{"compound": "Mo(110) (clean surface)", "system": "reaction MoCl5 → MoCl4* + Cl* at a full inhibitor layer of 1,3-dimethylimidazol-2-ylidene (bound by IMe → C5H7N2* + ½ H2; 2.6 per nm²), less one molecule per cell,, 1.54 nm² supercell", "method": "r2SCAN+rVV10", "reacting Mo-Cl distance at the transition state (shorter of two) [Å]": 2.48, "reacting Mo-Cl distance at the transition state (longer of two) [Å]": 3.03, "reacting Mo-Mo distance at the transition state [Å]": 2.66}